Simulation summary

C16H20FeLiN (P-1) / r²SCAN+rVV10 shifted to the HSE06 gap / refractive index n (λ → ∞): 1.74 / electronic part of the relative permittivity (ε$_{el}$): 3.04 / n at 589 nm: 1.77 / long-wavelength refractive-index anisotropy: 0.099 / birefringence (λ = 589 nm): 0.117 / Abbe number V$_d$: 41
Tl$_5$ScSe$_4$ (C2/m) / r²SCAN+rVV10 / average Bader charge of Tl: 0.46 e / average Bader charge of Sc: 1.81 e / average Bader charge of Se: -1.02 e
HfCuSn$_2$ (P4/nmm) / r²SCAN / 450 nm reflectance: 52 % / 550 nm reflectance: 54 % / 633 nm reflectance: 54 % / 650 nm reflectance: 53 %
Sr$_3$Au$_2$In$_3$ (Cmcm) / r²SCAN / average Bader charge of Sr: 1.35 e / average Bader charge of Au: -1.39 e / average Bader charge of In: -0.42 e
RbCaMnCl$_5$ (C2/c) / r²SCAN+U+rVV10 / Ca NQCC (absolute value): 2.85 MHz / maximum calcium nuclear quadrupole resonance (NQR) frequency: 0.609 MHz / principal EFG component V$_{zz}$ at the Mn site: 1.84 ×10²¹ V/m² / EFG asymmetry (Mn): 0.90 / Mn NQCC (absolute value): 14.7 MHz / maximum manganese nuclear quadrupole resonance (NQR) frequency: 3.95 MHz
Sc$_2$ZrNi$_3$Al$_3$ (Amm2) / r²SCAN / N(E$_F$): 0.62 per eV per atom
C$_8$H$_{18}$Cu$_3$N$_{12}$O$_6$S$_2$ (P$\bar{1}$) / r²SCAN+rVV10 shifted to the HSE06 gap / direct absorption onset at α = 1 μm⁻¹: 3.49 eV / calculated excess of the optical onset over the energy gap: 0.56 eV / direct absorption onset at α = 10 μm⁻¹: 4.04 eV / coefficient of direct absorption for 589 nm light: 0.00 per μm / ideal solar cell efficiency η (thickness L = 0.5 μm, direct absorption): 1.5 %
Cs4NaPu3O12 (Im-3m) / r²SCAN / net magnetization: 0.15 μB per atom
La6As2Se3S (C2/m) / r²SCAN+rVV10 / Im ε$_{inter}$ at ħω = 3 eV: 4.1 / Im ε$_{inter}$ at ħω = 5 eV: 7.0
Sr$_2$PdAgP$_2$ (P$\bar{6}$m2) / r²SCAN / Im ε$_{inter}$ at ħω = 3 eV: 8.9 / Im ε$_{inter}$ at ħω = 5 eV: 7.2
La8Ga2Bi (C2/m) / r²SCAN / ratio of absorption cross-section to particle volume for a small sphere suspended in water at wavelengths of 400 to 700 nm: 17 μm²/μm³ / ratio of absorption cross-section to particle volume for a small sphere suspended in water at wavelengths of 700 to 1350 nm: 4.0 μm²/μm³
Ti$_2$PtCu$_2$AuZn$_2$ (P$\bar{4}$m2) / r²SCAN / plasma frequency: 3.61 eV / RMS Fermi velocity: 3.39 ×10⁵ m/s / product of resistivity and mean free path: 13.4 ×10⁻¹⁶ Ω m² / ω$_p$,min: 3.59 eV / largest intraband plasma frequency: 3.62 eV / ρ$_{0λ}$ along the best axis: 13.1 ×10⁻¹⁶ Ω m²